DFT results

formula	system	method	remark	initial-state O 1s core-level shift (CLS) from the mean O binding energy in the defect-free film [eV]	initial-state ΔBE(O 1s) vs. the same atom without the defect [eV]
InGaZnO4 in a low-density amorphous state at 5.24 g/cm³	O atom (bonded to 1 In and 2 Ga; 3.89 Å from the defect) at an O vacancy (charge 0; the missing O was bonded to 2 In and 1 Zn; nearest metals In at 1.8 Å, Zn at 2.1 Å, In at 2.5 Å, Ga at 3.1 Å and Ga at 3.6 Å)	r²SCAN	not checked against measurements; a learned potential made the glass; with the core hole its sign may differ	0.13	-0.07